magnesium zirconium nitride (Mg4ZrN4) in P-43m, no. 215, (001) plane strained biaxially by +0.5%; DFT (PBE); electron band mass 0.39 m0
molybdenum ruthenium palladium silicide (Mo3RuPd2Si3) in P3m1, no. 156; PET-OMat-S (machine-learned potential); elastic stiffness coefficient c44 26.69 GPa
ZrTi2NiSi4 in Pm; DFT (PBEsol); theoretical density 4.934 g/cm3; average nearest-neighbor distance 2.415 angstrom; a-axis length 4.932 angstrom; cell length b 3.711 angstrom; lattice parameter c 6.681 angstrom; β angle of the conventional unit cell 99.83 deg
AuNbO7Se2 in Cmcm, no. 63; vdW-DF-cx; mean atomic volume 14 Å³ per atom
ordered Si0.5Ge2.5N4 in Pm, no. 6, (001) plane strained biaxially by -1.5%; DFT (PBEsol); ΔE vs. the undeformed cell 6.468 meV/atom; average in-plane stress (σxx + σyy)/2 (tensile > 0) -5.669 GPa
strontium hafnium tin oxide (Sr2HfSnO6) in C2/m, no. 12, under 8 GPa pressure; DFT (PBEsol); mean atomic volume 13 Å³ per atom
indium nickel fluoride (In2NiF5) in Cmcm, no. 63; PBE+U; formation enthalpy -2.2 eV atom⁻¹
GeO6Si2 in C222, no. 21, uniaxial strain ε = +3% along [001]; BLYP; calculated direct gap Eg,dir 4.505 eV
tetragonal perovskite BaO3Ti; hybrid DFT (HSE06); calculated direct gap Eg,dir 3.715 eV [expt.: smallest direct gap = 3.05 eV (tetragonal, single crystal, 298 K, from k^2 extrapolation, optical absorption edge)]
tetragonal O3PbTi in P4mm, no. 99, uniaxial strain ε = +1.6% along [110]; DFT-LDA; ΔE vs. the undeformed cell 2.287 meV/atom; uniaxial stress (+ tensile, − compressive) 3.879 GPa
Sn5SSe4 in Immm, on the lattice of Ge5SSe4; DFT (PBEsol); D(E) averaged from about 0.2 eV below to about 0.2 eV above EF 0.107 states/eV per atom
IrCu intermetallic in P-6m2, no. 187, (0001) plane strained biaxially by +1.5%; PET-OMat-S (machine-learned potential); min. optical phonon freq. at Γ (imag. as negative) 88.00 1/cm
RuFe6 intermetallic in C2/m, no. 12, uniaxial strain ε = +3% along [010]; PET-OMat-S (machine-learned potential); ΔE vs. the undeformed cell 6.698 meV/atom; uniaxial stress (+ tensile, − compressive) 6.022 GPa
rubidium selenide (Rb2Se5) in P2_12_12_1, no. 19, in the Cs2Se5 lattice; HSE06@PBE; calculated direct gap Eg,dir 1.815 eV
Fe4N in Pm-3m, +0.5% uniaxial strain along [001]; rSCAN; magnetic moment per atom 2.2 Bohr magnetons per atom [expt.: unstrained Fe4N (γ', Pm-3m): saturation moment per atom = 1.8 μB (0 K)]
tantalum tungsten molybdenum silicide (TaWMo2Si8) in Cmm2, no. 35; r2SCAN+rVV10; D(E) averaged from about 0.4 eV below to about 0.4 eV above EF 0.223 states/eV per atom